## FeHC5O4 in C2/m, No. 12
r2SCAN meta-GGA results
theoretical E_CBM − E_VBM in the gapped spin channel: 2.00 eV

## BiBa3O6 in R-3, No. 148
r2SCAN meta-GGA results
theoretical E_CBM − E_VBM in the gapped spin channel: 3.16 eV

## NbUBa2O6 in C2/m, No. 12
r2SCAN+U results
theoretical E_CBM − E_VBM in the gapped spin channel: 4.20 eV

## ZnSrNaF6 in P312, No. 149
r2SCAN meta-GGA results
theoretical E_CBM − E_VBM in the gapped spin channel: 7.32 eV

## AgMn3C4O12 in R32, No. 155
r2SCAN+U results
theoretical E_CBM − E_VBM in the gapped spin channel: 4.15 eV

## Mn3YbRa4O12 in R-3m, No. 166
r2SCAN+U results
theoretical E_CBM − E_VBM in the gapped spin channel: 3.07 eV

## AcZn3Rb2F12 in R-3m, No. 166
r2SCAN meta-GGA results
theoretical E_CBM − E_VBM in the gapped spin channel: 6.11 eV

## Rb3PaPu2Te6 in C2/m
r2SCAN+rVV10 results
theoretical E_CBM − E_VBM in the gapped spin channel: 2.33 eV

## NiBr3 in R-3
r2SCAN+U+rVV10 results
theoretical E_CBM − E_VBM in the gapped spin channel: 2.35 eV

## double perovskite IrCuLa2O6 in P-1, No. 2
r2SCAN meta-GGA results
theoretical E_CBM − E_VBM in the gapped spin channel: 2.57 eV

## AlPtCoTi in F-43m, No. 216
r2SCAN meta-GGA results
theoretical E_CBM − E_VBM in the gapped spin channel: 0.80 eV

## Ca2Pt2O7 in Fd-3m
r2SCAN meta-GGA results
theoretical E_CBM − E_VBM in the gapped spin channel: 2.04 eV